Calculated properties

zirconium diselenide [P-3m1, #164], wavelength: 1550; HSE06; refractive index n at 1550 nm from the HSE06 band structure: 3.40; Δn at 1550 nm (HSE06 bands): 0.406